Computed values

| crystal | system | functional | remark | solution energy E_sol (gas-phase reference, negative = bound) [eV] |
|---|---|---|---|---|
| SiO2 (amorphous) | one HF molecule, guest in the most stable position of one cell, its centre 2.58 Å from the nearest atom of the empty glass, nearest guest–host pair H–O at 1.67 Å | r2SCAN on r2SCAN+rVV10 geometries | not checked against measurements; a learned potential made the glass | -0.36 |